{"compound": "TaTiCN", "space_group": "Imm2", "method": "MACE-MPA-0 (machine-learned potential)", "remark": "without LO-TO splitting", "highest-frequency Γ mode without LO–TO splitting [1/cm]": 530}
{"compound": "Ca1 O6 Pb1 Sr1 Zr1", "space_group": "R3, no. 146", "system": "uniaxial ε_[1-100] = +1.6%, ε_⊥ = 0", "method": "DFT-r2SCAN", "remark": "without LO-TO splitting", "highest-frequency Γ mode without LO–TO splitting [1/cm]": 694}